First-principles data

We ran DFT (r2SCAN) on the (105) surface of ScTi4N5 [Immm] and found that its E_surf is 1.46 J m-2.